crystal & symmetry & system & functional & remark & result \\
\hline
PtAl$_{2}$ & No. 225 & Cl bound to the Al vacancy, Cl adjacent to 4 Pt and 6 Al & r2SCAN+rVV10 on rescaled r2SCAN geometries & not checked against measurements; the lowest interstitial has a host atom off its site, which may take a high barrier to reach; in the undisturbed crystal it would dissolve less, bind to vacancies much more strongly and perhaps move faster & binding energy of interstitial Cl to the vacancy (positive if they attract, without zero-point energy) 0.67 eV; binding energy of interstitial Cl to the vacancy (positive if they attract, with zero-point energy from r2SCAN) 0.67 eV \\
Ni$_{2}$Si & No. 62 & Cl bound to the Ni vacancy, most stable of the nonequivalent Ni vacancy sites, Cl neighboring 8 Ni, one Si displaced from its regular site to a lattice site of Ni & r2SCAN+rVV10 on rescaled r2SCAN geometries & not checked against measurements; the small cell strains the interstitial, raising its energy; includes the vacancy's move to another kind of site & binding energy of interstitial Cl to the vacancy (positive if they attract, without zero-point energy) 2.39 eV; binding energy of interstitial Cl to the vacancy (positive if they attract, with zero-point energy from r2SCAN) 2.40 eV \\
IrSi & No. 62 & Cl bound to the Si vacancy, Cl adjacent to 6 Ir and 2 Si & DFT-r2SCAN & not checked against measurements; the small cell strains the interstitial, raising its energy & binding energy of interstitial Cl to the vacancy (positive if they attract, without zero-point energy) 4.54 eV; binding energy of interstitial Cl to the vacancy (positive if they attract, with zero-point energy) 4.57 eV \\
NbB$_{2}$ & No. 191 & Cl bound to the Nb vacancy, Cl adjacent to 10 B and 2 Nb & r2SCAN+rVV10 on rescaled r2SCAN geometries & not checked against measurements; the real crystal is probably full of vacancies, unlike this ideal one; the small cell strains the interstitial, raising its energy & binding energy of interstitial Cl to the vacancy (positive if they attract, without zero-point energy) 5.18 eV; binding energy of interstitial Cl to the vacancy (positive if they attract, with zero-point energy from r2SCAN) 5.21 eV \\